* BaNi10P6 (space group Pnma): r²SCAN density 6.74 g/cm³, energy above competing phases 5 meV/atom, cohesive energy 4.74 eV/atom, states at Fermi level 0.50 per eV per atom
* cubic lanthanum aluminate: r²SCAN density 6.54 g/cm³, energy above competing phases -67 meV/atom, cohesive energy 6.82 eV/atom [observed: LaAlO3 (pseudocubic perovskite, R-3c): density 6.51 g/cm³ (single crystal, 298 K)]
* PdAuO2 (space group C2/m): r²SCAN density 10.04 g/cm³, energy above competing phases 41 meV/atom, cohesive energy 3.64 eV/atom, states at Fermi level 0.10 per eV per atom
* Al2Mo3O12 (space group Pbcn): r²SCAN density 3.42 g/cm³, energy above competing phases -28 meV/atom, cohesive energy 5.88 eV/atom
* LaPd2Al2 (space group P4/nmm): r2SCAN+rVV10 density 6.90 g/cm³, energy above competing phases 7 meV/atom, cohesive energy 4.99 eV/atom, states at Fermi level 0.71 per eV per atom
* Ti2AsTe2 (space group R-3m): r2SCAN+rVV10 density 6.14 g/cm³, energy above competing phases -4 meV/atom, cohesive energy 4.52 eV/atom, states at Fermi level 0.45 per eV per atom
* NaCrW2O8 (space group P2/c): r2SCAN+U density 6.81 g/cm³, energy above competing phases -8 meV/atom
* rhombohedral Th2Fe7: r²SCAN density 9.86 g/cm³, energy above competing phases 35 meV/atom, cohesive energy 4.91 eV/atom, states at Fermi level 0.76 per eV per atom